[DFT (r2SCAN)] a-InGaZnO (In:Ga:Zn = 3:2:1), Ga atom (with a share of the trapped electrons; neighbours O at 1.88, 1.91 and 1.98 Å; nearest metal In at 2.63 Å; 1.59 Å from the defect) at an O vacancy holding one H (charge -1; as H on metal; the missing O was bonded to 2 In, 1 Ga and 1 Zn; nearest metals Ga at 1.6 Å, In at 2.1 Å, In at 2.2 Å, Zn at 2.9 Å and Zn at 3.0 Å) (remark: a learned potential made the glass; it may ionize in a larger cell; metals trap two of the electrons, and in HSE06 such forms are almost never as stable as charge +1): gain of s electrons in the atom's sphere (relative to the same atom without the defect) = 0.14